DFT results

Formula, Symmetry, Functional, Intraband plasma frequency [eV], rms electron group velocity at E_F [×10⁵ m/s], Electrical resistivity times electron MFP [×10⁻¹⁶ Ω m²], Smallest principal plasma frequency [eV], Highest plasma frequency ω_p in any direction [eV], ρλ product along the best axis [×10⁻¹⁶ Ω m²]
Au10Ga2Bi, "P-1, #2", DFT (r2SCAN), 4.86, 7.43, 16.5, 4.52, 5.10, 15.2
SrNiPtGe2, "I-4m2, #119", DFT (r2SCAN), 5.06, 5.65, 11.2, 4.86, 5.16, 10.1
Cu2Au6Zn, "C2/m, #12", DFT (r2SCAN), 7.39, 11.5, 10.7, 6.32, 7.91, 9.59
MgAlSi, "Pnma, #62", DFT (r2SCAN), 5.69, 9.33, 14.9, 3.34, 6.96, 10.0
La3RhPd2, "Cmmm, #65", DFT (r2SCAN), 4.35, 5.39, 14.8, 4.14, 4.56, 14.1
InGaS2, I4/mcm, DFT (r2SCAN), 0.72, 4.03, 470, 0.50, 1.03, 317
Zr5Sn3Ge, P63/mcm, DFT (r2SCAN), 2.85, 3.69, 23.8, 2.24, 3.78, 14.9
Pd2Ag8Au, "C2/m, #12", DFT (r2SCAN), 6.68, 10.2, 11.7, 6.58, 6.84, 11.6